DFT results

compound  space group  case  theory  remark  result
MgNi  P4/mmm  -  SOGGA11  -  electronic density of states near the Fermi level (within about 0.2 eV) 0.468 states/eV per atom; average vF 5.151 10⁵ m/s
monoclinic Pd4AuIn  C2/m  -  TM  -  E_form -0.35 eV/atom
TiNiCuAl  F-43m  +0.5% biaxial strain in the (001) plane  EAM (force field)  without LO-TO splitting  top zone-centre optical mode 255 cm⁻¹
orthorhombic ScRhPtPd  Pmmm  -  MACE-MPA-0 (machine-learned potential)  -  Hill shear modulus 69.82 GPa; isotropic Young's modulus in the Voigt–Reuss–Hill (VRH) scheme 182.7 GPa; Poisson's ratio (Hill) 0.308; polycrystalline P-wave velocity 4.640 km/s; transverse wave speed cT in a polycrystalline solid 2.443 km/s; Debye temperature derived from elastic moduli 323.1 K
orthorhombic NbVO5  Pmn2_1  (001) in-plane biaxial strain of +1.6%  HSE  -  computed Eg (direct) 3.640 eV
monoclinic Cs2KCdF6  C2/m  -  HSE  without LO-TO splitting  top zone-centre optical mode 404 cm⁻¹
ScIrCoAl  F-43m  -  GGA-PBEsol  without LO-TO splitting  top zone-centre optical mode 322 cm⁻¹
hexagonal CuAg  P-6m2  using the PtAg cell parameters  WC  -  electronic density of states near the Fermi level (within about 0.2 eV) 0.320 states/eV per atom; average vF 11.43 10⁵ m/s
litharge (lead(II) oxide)  -  (110) in-plane biaxial strain of -1.5%  optB88-vdW  -  lowest zone-centre optic mode frequency (negative when imaginary) 82.19 cm⁻¹
tetragonal LaRu2B2  I4/mmm  -  r2SCAN+SOC  -  V/N 16.1 A^3/atom
cubic NbVW2  F-43m  -  SOGGA  -  electronic density of states near the Fermi level (within about 0.2 eV) 0.773 states/eV per atom; average vF 5.973 10⁵ m/s; isotropically averaged Drude plasma energy 7.630 eV; direction-averaged resistivity scaling figure of merit (ρ0λ) 6.229 10⁻¹⁶ Ω m²
WSn3S3Se5  P3m1  -  r2SCAN-L  -  electronic density of states near the Fermi level (within about 0.4 eV) 0.224 states/eV per atom